compound, space group, system, method, remark, result
(010) monoclinic gallium(III) sulfide surface, Cm, slab thickness = 7.3 Å, HSE, doubtful: it includes the strain energy of another functional's geometry, surface energy 0.29 J/m²
(10-10) hexagonal InAl2P2As surface, P6_3mc, slab thickness = 10.4 Å, MGGAC, -, ionization potential 5.40 eV
BaCaZn, -, "(100) slab, thickness ≈ 14 Å, indices referred to the ordered cell", HSE, -, density of states within about 0.2 eV of the Fermi level 0.804 states/eV per atom
(100) orthorhombic HfZrAs2S2 surface, Imm2, slab thickness = 7.1 Å, r²SCAN, -, mean distance to the nearest neighbour 2.504 Å; distance between the film's outermost nuclei 5.841 Å; shortest distance between two atoms 2.353 Å
monoclinic IrCu2O5, C2/c, "Se(O) center (2-fold site), 1/30 substitution", GGA-PBEsol, -, substitution energy 3.05 eV
(101) tetragonal Pd2CuAl3 surface, P4/mmm, slab thickness = 8.6 Å, PET-MAD-S 1.6 (machine-learned potential), -, surface energy 1.80 J/m²
Zr2Se3Te, -, "Vac(Te)^{0} center in a sheet, 36-atom supercell, referenced to the pure elements", PET-OMat-S (machine-learned potential), -, formation energy 1.46 eV
tetragonal Y3Pd12Bi, P4/mmm, "Y(i)^{0} center, 32-atom supercell", r2SCAN+SOC, -, density of states within about 0.4 eV of the Fermi level 0.289 states/eV per atom
trigonal Hf6InGaN, P3m1, -, mBEEF, -, formation energy -0.58 eV per atom
MgZn2Te3, P21, "Al substituting for Zn (site 1 of 2), 1 in 8", r2SCAN+D4+SOC, doubtful: it includes the strain energy of another functional's geometry, substitution energy 1.53 eV
hexagonal YAg6Al4, P-6m2, "Ag(i)^{0} center, 33-atom supercell, referenced to the pure elements", HSE, doubtful: it includes the strain energy of another functional's geometry, formation energy 1.79 eV
Rb2KNbO4, I-42m, "neutral Rb antisite on the K site, supercell of 32 atoms", HSE, -, computed widest gap near the Fermi level 4.720 eV; computed gap between filled and empty levels 4.720 eV
AlB2P2As, C2, -, GGA-PBEsol, -, formation energy -0.19 eV per atom
triclinic In4GaBAs6, P1, "Vac(In)^{0} center (site 2 of 4), 36-atom supercell, referenced to the pure elements", SG4, doubtful: it includes the strain energy of another functional's geometry, formation energy 2.55 eV
(010) orthorhombic AuAsTe surface, Pnma, slab thickness = 9.0 Å, mBEEF, -, ionization potential 5.07 eV
orthorhombic Fe2AgS3, Cmce, -, r2SCAN+rVV10, -, density of states within about 0.4 eV of the Fermi level 0.708 states/eV per atom
CsVI3, P63/mmc, "(10-10) surface, 6.9 Å film", HSE12, not the ground state, ionization potential 5.58 eV
RuIr2Co, -, "(100) slab, film thickness ca. 8 Å, Miller indices {110} referred to the underlying tetragonal lattice", HISS, -, density of states within about 0.2 eV of the Fermi level 0.425 states/eV per atom; spin polarisation near the Fermi level -28.93 %; largest spin moment on one atom 2.379 μB
SrRh2Zn2, I4/mmm, -, GGA-PBEsol, -, density of states within about 0.4 eV of the Fermi level 0.607 states/eV per atom
(100) tetragonal LiBaBi surface, P4/nmm, slab thickness = 12.4 Å, WC, doubtful: it includes the strain energy of another functional's geometry, surface energy 0.70 J/m²
monoclinic Ti3MoN4, C2/m, -, PET-OMat-S (machine-learned potential), -, volume 9.7 Å³ per atom
tetragonal MnFeCo2, P4/mmm, "Zn(Fe) center, 1/8 substitution", r²SCAN, -, density of states within about 0.4 eV of the Fermi level 0.578 states/eV per atom; spin polarisation near the Fermi level 1.79 %; net spin moment of the cell 69.27 μB; largest spin moment on one atom 3.179 μB
A15 V3Ge, Pm-3n, "Pd substituting for Ge, 1 in 8", optPBE-vdW, -, density of states within about 0.4 eV of the Fermi level 1.193 states/eV per atom
trigonal Ti3Nb2W2N7, P3m1, "Ta(Nb) center (site 1 of 2), with 16.7% tantalum", HSE, -, density of states within about 0.4 eV of the Fermi level 0.263 states/eV per atom